First-principles data

Compound, Space group, Method, Electron effective mass m* [mₑ]
potassium promethium samarium oxide K₃Pm₂SmO₆, "C2/m, monoclinic", DFT-r2SCAN, 0.70
NaPbB5O9, P21/c, DFT-r2SCAN, 2.00
BaCa₆O(PO₄)₄, "R-3m, rhombohedral", DFT-r2SCAN, 0.65
LiIn(CN₂)₂, "Pbcn, orthorhombic", DFT-r2SCAN, 1.20
C₁₄H₁₂BBrF₄O₂, "P-1, triclinic", r2SCAN+rVV10, 20.00
ZnNiO(AsO₄), "Pnma, orthorhombic", r2SCAN+U, 0.80
CaNiO3, P63/mmc, r2SCAN+U, 1.50
rubidium rhenium hydride Rb₂ReH₉, "P-62m, hexagonal", DFT-r2SCAN, 1.90
CrCl3·6H2O, R-3c, r2SCAN+U+rVV10, 19.00
MnSeO₄·H₂O, "C2/c, monoclinic", r2SCAN+U, 0.55
Ag2Te2O7, Imma, HSE06 with spin–orbit coupling, 0.50
barium silver phosphide BaAgP, "Cmcm, orthorhombic", r2SCAN+rVV10, 0.18
C5H10Cl3MoO2, P-1, r2SCAN+rVV10, 13.00
tolbachite (cupric chloride), "C2/m, monoclinic", r2SCAN+rVV10, 6.40
Rb₃LaAs₂O₆, "P-3m1, trigonal", DFT-r2SCAN, 2.40
calcium copper oxide Ca₂Cu₃O₅, "Cmmm, orthorhombic", DFT-r2SCAN, 2.50